Simulation summary

Formula & Space group & Method & Remark & Result \\
\hline
triclinic Y11RuF36 & P1, #1 & r2SCAN0 & the magnetic order is undecided & maximum local magnetic moment 3.60 Bohr magnetons; saturation magnetisation μ_0M_s 0.11 T \\
trigonal Ni7RhO16 & P-3m1, #164 & r2SCAN+U+rVV10 & the magnetic order is undecided & maximum local magnetic moment 0.57 Bohr magnetons; saturation magnetisation μ_0M_s 0.05 T; abs((N_↑ − N_↓)/(N_↑ + N_↓)) at EF 100 %; energy by which FM order is favored over the best competing order 0.0 meV per magnetic atom \\
tetragonal NaSr9Fe5Mo5O30 & I-4, #82 & r2SCAN+U & - & maximum local magnetic moment 3.98 Bohr magnetons; saturation magnetisation μ_0M_s 0.00 T; energy by which FM order is favored over the best competing order -2 meV per magnetic atom \\
tetragonal Mn9Ga7 & P4mm, #99 & DFT (r2SCAN) & - & maximum local magnetic moment 3.68 Bohr magnetons; saturation magnetisation μ_0M_s 0.22 T; abs((N_↑ − N_↓)/(N_↑ + N_↓)) at EF 13 %; energy by which FM order is favored over the best competing order -77 meV per magnetic atom \\
tetragonal Mo2Pd3 & I4/mmm, #139 & DFT (r2SCAN) & the magnetic order is undecided & maximum local magnetic moment 0.21 Bohr magnetons; saturation magnetisation μ_0M_s 0.00 T; abs((N_↑ − N_↓)/(N_↑ + N_↓)) at EF 0.00 %; energy by which FM order is favored over the best competing order -2 meV per magnetic atom \\
SrAcCrO4 & I4mm & DFT (r2SCAN) & - & maximum local magnetic moment 2.31 Bohr magnetons; saturation magnetisation μ_0M_s 0.00 T; energy by which FM order is favored over the best competing order -92 meV per magnetic atom \\
BaLaCo4As4 & P4/mmm & DFT (r2SCAN) & the magnetic order is undecided & maximum local magnetic moment 0.99 Bohr magnetons; saturation magnetisation μ_0M_s 0.00 T; abs((N_↑ − N_↓)/(N_↑ + N_↓)) at EF 0.00 %; energy by which FM order is favored over the best competing order -1 meV per magnetic atom \\
Zn7Ni8CoO16 & R-3m & r2SCAN+U & the magnetic order is undecided & maximum local magnetic moment 2.58 Bohr magnetons; saturation magnetisation μ_0M_s 0.04 T; energy by which FM order is favored over the best competing order -22 meV per magnetic atom \\
trigonal Fe2Co3Si & P-3m1, #164 & DFT (r2SCAN) & - & maximum local magnetic moment 3.11 Bohr magnetons; saturation magnetisation μ_0M_s 1.89 T; abs((N_↑ − N_↓)/(N_↑ + N_↓)) at EF 34 %; energy by which FM order is favored over the best competing order 108 meV per magnetic atom \\
Ba5ZnIr4O18 & P1 & DFT (r2SCAN) & - & maximum local magnetic moment 0.97 Bohr magnetons; saturation magnetisation μ_0M_s 0.00 T \\
cubic Pd6PtCu & Fm-3m, #225 & DFT (r2SCAN) & the magnetic order is undecided & maximum local magnetic moment 0.12 Bohr magnetons; saturation magnetisation μ_0M_s 0.08 T; abs((N_↑ − N_↓)/(N_↑ + N_↓)) at EF 6 %; energy by which FM order is favored over the best competing order 0.0 meV per magnetic atom \\
orthorhombic MnCoB3 & Cmcm, #63 & DFT (r2SCAN) & - & maximum local magnetic moment 2.61 Bohr magnetons; saturation magnetisation μ_0M_s 0.00 T; abs((N_↑ − N_↓)/(N_↑ + N_↓)) at EF 0.00 %; energy by which FM order is favored over the best competing order -95 meV per magnetic atom \\
triclinic CoFeTi4S8 & P-1, #2 & DFT (r2SCAN) & - & maximum local magnetic moment 3.02 Bohr magnetons; saturation magnetisation μ_0M_s 0.17 T; abs((N_↑ − N_↓)/(N_↑ + N_↓)) at EF 58 %; energy by which FM order is favored over the best competing order 12 meV per magnetic atom \\
trigonal Rh2Pt7 & P-31m, #162 & DFT (r2SCAN) & - & maximum local magnetic moment 1.08 Bohr magnetons; saturation magnetisation μ_0M_s 0.43 T; abs((N_↑ − N_↓)/(N_↑ + N_↓)) at EF 1 %; energy by which FM order is favored over the best competing order 14 meV per magnetic atom \\
hexagonal ordered Ta1.5Nb0.5S3 & P6_322, #182 & DFT (r2SCAN) & - & maximum local magnetic moment 1.13 Bohr magnetons; saturation magnetisation μ_0M_s 0.00 T; energy by which FM order is favored over the best competing order -18 meV per magnetic atom \\
MnRh2O4 & Fd-3m & r2SCAN+rVV10 & - & maximum local magnetic moment 3.91 Bohr magnetons; saturation magnetisation μ_0M_s 0.00 T; energy by which FM order is favored over the best competing order -18 meV per magnetic atom \\